First-principles data

compound & case & theory & remark & isotropic hyperfine coupling A_iso of the ⁷³Ge nucleus [MHz] & ⁷³Ge axial hyperfine parameter b (defined by A∥ = a + 2b) [MHz] \\
\hline
diamond-cubic germanium & N-vacancy complex, at the measured lattice, charge -2, spin 1/2, about Cs symmetry, nucleus: Ge with 4 Ge at 2.45 to 2.47 Å, 4.28 Å from the atom with the most spin, mean of 2 alike & r²SCAN on HSE06 geometries & probably depends on the cell's size; sensitive to the k-mesh; the isotropic part lacks core polarization & -5.89 & -1.29 \\